Computed values

r²SCAN predicts that Os5Mo2Th3 (R-3m) (remark: the magnetic order is undecided) has a max. atomic moment of 0.48 μB, a saturation magnetic polarisation J_s of 0.03 T, an absolute DOS spin polarization at E_F of 1 % and an E(lowest non-FM order) − E(FM) of 0.0 meV per magnetic atom.
r²SCAN predicts that TaTiAlO6 (P42nm) has a mean atomic volume of 10.3 A^3/atom.